DFT results

In-Ga-Zn oxide (amorphous, 1:1:2 metal atomic ratio), O atom (bonded to 2 In, 1 Ga and 1 Zn at 1.95 to 2.26 Å), non-defective cell, melt-quench realization 6 by LAK on r²SCAN geometries (remark: such values missed their lab check; a learned potential made the glass) => ¹⁷O quadrupolar coupling constant C_Q -2.48 MHz
4H-SiC(0001), with one H on each top Si atom, Cl atom (in Cl3Hf; bonded to Hf; Cl-Hf 2.29 Å; one of 2 alike) of the adsorbed product of the step Si-H* + HfCl4 → Si-HfCl3* + HCl, coverage 1.02 per nm² by PBEsol ΔSCF on r²SCAN+rVV10 geometries (remark: not checked against measurements; the product may have lower forms) => Cl 2p3/2 binding energy shift relative to Cl bonded to Hf in gas-phase HfCl4 -1.56 eV
gas-phase reaction Ni(CH2CHCH2)2 → NiH(CH2CHCH2) + CH2CCH2 by ωB97M-V//PBE0-D3(BJ) (remark: not checked against measurements) => ΔrH(298 K) 291.3 kJ mol⁻¹
w-aluminum nitride, B_{Al} by DFT-HSE06 => sole stable charge state 0.00 e
SiCl3 adsorbed on the (111) facet of CoSi2 with Si as the terminating layer by r²SCAN+rVV10//rev-vdW-DF2 (remark: the same calculation in rev-vdW-DF2 missed its lab check) => formation energy relative to HCl(g), SiH4(g) and H2(g) -3.67 eV
an isolated pair of neutral Rh and Te atoms, lowest electronic state found, spin-unrestricted by scalar-relativistic r²SCAN => expectation value of S² at a separation of 1.4 Å 3.76, expectation value of S² at a separation of 1.5 Å 0.76, expectation value of S² at a separation of 1.6 Å 0.76, expectation value of S² at a separation of 1.8 Å 0.76, expectation value of S² at a separation of 2 Å 3.76, expectation value of S² at a separation of 2.2 Å 3.77
the aqueous cleavage of the Zr-N bond of Zr(OH)3-NH2 (a cluster model of the oxidised surface of a nitride of Zr) by HF2⁻, 3 further explicit waters, etchant at 1 mol/L, a path on which the metal first binds the new group by ωB97M-V/SMD//B3LYP-D4 (remark: this method missed its lab check; includes the metal's uptake of water; the metal may hold too few waters) => electronic energy of the exit-channel complex relative to the separated-reactant asymptote -212.6 kJ mol⁻¹
SiCl3I* → SiCl2I* + Cl* step on the Si-terminated RhSi(011) slab (MnP prototype, axes b < a < c) by harmonic transition-state theory on r²SCAN+rVV10//rev-vdW-DF2 (remark: the same calculation in rev-vdW-DF2 missed its lab check on barriers; further bonds break past the saddle) => log10 kf(200 °C) in s⁻¹ 8.1, log10 kf(300 °C) in s⁻¹ 8.9, log10 kf(400 °C) in s⁻¹ 9.5, log10 of the reverse rate constant in s⁻¹ at 300 °C, per site at unit coverages -4.8, log10 of the probability of reaction per surface impingement from the gas at 300 °C -1.9
H at the Σ5 (001) twist grain boundary in bcc Mo, 1.01 solute atoms per nm² by DFT-r2SCAN (remark: this method missed its lab check) => ΔE_seg of the lowest-energy segregation site vs. the most stable bulk Mo site (negative = favourable) -0.91 eV
monoclinic gallium oxide, O_{i}-Al_{Ga}, charge +1, spin 1/2, on the Ga site with 6 O at a mean 2.00 Å, about C1 symmetry, nucleus: O with 3 Ga at 1.89 to 2.09 Å and 1 Al at 1.96 Å, 2.54 Å from the atom with the most spin by DFT-HSE06 => smallest-magnitude principal value of the ¹⁷O hyperfine tensor -0.01 MHz, ¹⁷O principal hyperfine coupling constant (middle by magnitude) -0.13 MHz, oxygen-17 hyperfine interaction tensor eigenvalue farthest from zero -8.23 MHz, core-polarisation term of the isotropic ¹⁷O HFCC 1.93 MHz
an adlayer of acac on Ni/Si-terminated NiSi(111), 1.16 nm² cell, acac: acetylacetonate by r²SCAN+rVV10//rev-vdW-DF2 (remark: not checked against measurements; the surface itself rearranges; a forced packing, past saturation) => adlayer energy of formation normalized per adsorbate, 5.2 adsorbates per nm², reference gases CH4, H2O and H2 5.76 eV
Al2O3 on In0.5Ga0.5As(110), Ga atom (bonded to 3 As at 2.43 to 2.46 Å; 0.0 Å from the defect's centre; 1.3 Å into the In0.5Ga0.5As from the interface) at a Ga dangling bond (backed by three As) (charge +1; 1.3 Å into the In0.5Ga0.5As from the interface) in a stack by HSE06 ΔSCF (remark: atoms' shifts narrowly missed their lab check; one small model of the interface; the alloy is an ordered stand-in) => EB(Ga 2p, with defect) − EB(Ga 2p, same atom without defect) 1.25 eV
the gas-phase dissociative ionization e⁻ + GeHMe → GeH + CH3⁺ + 2 e⁻ by ωB97M-V//ωB97X-D3(BJ) (remark: not checked against measurements) => thermochemical reaction threshold ΔE(0 K) 12.42 eV
In-Ga-Zn oxide (amorphous, 4:1:1 metal atomic ratio), In atom (bonded to 6 O at 2.14 to 2.28 Å), non-defective cell, melt-quench realization 4 by LAK on r²SCAN geometries (remark: such values missed their lab check, which had only other elements; a learned potential made the glass; the sign means little, as η is near 1) => ¹¹⁵In nuclear quadrupole coupling constant (C_Q) -156 MHz
amorphous InGaZnO4 (cooled at 3 K/ps), Ga atom (bonded to 4 O; 3.46 Å from the defect) at an O vacancy (charge +2; the missing O was bonded to 2 In and 1 Zn; nearest metals In at 2.2 Å, Zn at 2.5 Å, Ga at 2.9 Å, In at 3.4 Å and Zn at 3.5 Å) by LAK on r²SCAN geometries (remark: such values missed their lab check; a learned potential made the glass) => ⁷¹Ga QCC (C_Q) -17.4 MHz
gas-phase dissociative ionization e⁻ + Si(CH2Ph)Cl3 → SiCl3 + CH2Ph⁺ + 2 e⁻ by B2GP-PLYP-D3(BJ)//ωB97X-D3(BJ) (remark: not checked against measurements) => thermochemical reaction threshold ΔE(0 K) 10.59 eV